| compound | case | functional | remark | total EI cross section (10 eV) [Å²] | total EI cross section (12 eV) [Å²] | total EI cross section (15 eV) [Å²] | total EI cross section (20 eV) [Å²] | total EI cross section (30 eV) [Å²] | total EI cross section (50 eV) [Å²] |
|---|---|---|---|---|---|---|---|---|---|
| gaseous CoO | name: cobalt monoxide | binary-encounter-Bethe (BEB) theory on Hartree-Fock orbitals with an ωB97M-V threshold | not checked against measurements; Hartree-Fock's electronic state may differ from DFT's | 0.181 | 0.450 | 0.984 | 1.86 | 3.09 | 4.15 |
| gaseous MoO(OH)2 | name: dihydroxooxomolybdenum | binary-encounter-Bethe (BEB) theory on Hartree-Fock orbitals with an ωB97M-V threshold | not checked against measurements; Hartree-Fock's electronic state may differ from DFT's; a ground state's spin is unsure | 0.0913 | 0.265 | 0.778 | 2.48 | 5.24 | 7.80 |
| gaseous MoCl(OH) | name: chloro(hydroxo)molybdenum | binary-encounter-Bethe (BEB) theory on Hartree-Fock orbitals with an ωB97M-V threshold | not checked against measurements; Hartree-Fock's electronic state may differ from DFT's | 0.169 | 0.494 | 1.74 | 4.02 | 6.94 | 9.25 |
| gaseous AgMe | name: methylsilver | binary-encounter-Bethe (BEB) theory on Hartree-Fock orbitals with an ωB97M-V threshold | not checked against measurements; Hartree-Fock's electronic state may differ from DFT's | 0.347 | 0.768 | 1.59 | 3.45 | 5.91 | 7.93 |
| gaseous SiH2Br | name: bromosilyl radical | binary-encounter-Bethe (BEB) theory on Hartree-Fock orbitals with an ωB97M-V threshold | not checked against measurements | 0.202 | 0.572 | 1.81 | 3.95 | 6.53 | 8.12 |
| gaseous PCl2(OSiMe3) | name: dichloro(trimethylsiloxy)phosphine | binary-encounter-Bethe (BEB) theory on Hartree-Fock orbitals with an ωB97M-V threshold | not checked against measurements | 0.0321 | 0.362 | 2.07 | 6.97 | 14.1 | 20.1 |
| gaseous Si2Br6 | name: hexabromodisilane | binary-encounter-Bethe (BEB) theory on Hartree-Fock orbitals with an ωB97M-V threshold | not checked against measurements | 0.00716 | 0.555 | 4.42 | 11.8 | 20.6 | 26.8 |
| gaseous TeMeCl | name: chloro(methyl)tellurium | binary-encounter-Bethe (BEB) theory on Hartree-Fock orbitals with an ωB97M-V threshold | not checked against measurements | 0.509 | 1.19 | 2.71 | 5.37 | 8.74 | 11.0 |
| gaseous CClBr2I | name: dibromochloroiodomethane | binary-encounter-Bethe (BEB) theory on Hartree-Fock orbitals with an ωB97M-V threshold | not checked against measurements | 0.0704 | 0.897 | 3.57 | 7.84 | 13.1 | 16.8 |
| gaseous CF2=CFCH=CH2 | name: 1,1,2-trifluoro-1,3-butadiene | binary-encounter-Bethe (BEB) theory on Hartree-Fock orbitals with an ωB97M-V threshold | not checked against measurements | 0.125 | 0.418 | 0.985 | 2.26 | 5.23 | 8.50 |
| gaseous MoCl3Br | name: bromotrichloromolybdenum | binary-encounter-Bethe (BEB) theory on Hartree-Fock orbitals with an ωB97M-V threshold | not checked against measurements; Hartree-Fock's electronic state may differ from DFT's | 0.152 | 0.471 | 1.96 | 6.15 | 11.5 | 15.7 |
| gaseous cyclohexene | - | binary-encounter-Bethe (BEB) theory on Hartree-Fock orbitals with an ωB97M-V threshold | not checked against measurements | 0.185 | 0.569 | 1.80 | 4.87 | 9.63 | 13.7 |
| gaseous Se(vinyl) | name: vinylselenium | binary-encounter-Bethe (BEB) theory on Hartree-Fock orbitals with an ωB97M-V threshold | not checked against measurements | 0.241 | 0.880 | 2.14 | 4.10 | 6.75 | 8.67 |
| gaseous SnH2 | name: tin dihydride | binary-encounter-Bethe (BEB) theory on Hartree-Fock orbitals with an ωB97M-V threshold | not checked against measurements | 0.329 | 1.05 | 2.22 | 3.70 | 5.24 | 5.79 |